Calculated properties

With r²SCAN, we obtain for C_Si in β-silicon nitride (charge -2, atom: N with 1 C at 1.51 Å and 2 Si at 1.71 to 1.72 Å, 1.5 Å from the defect) a Bader charge of N (ground state) of -1.89 e and a change in the Bader charge of N (from the perfect crystal) of 0.42 e.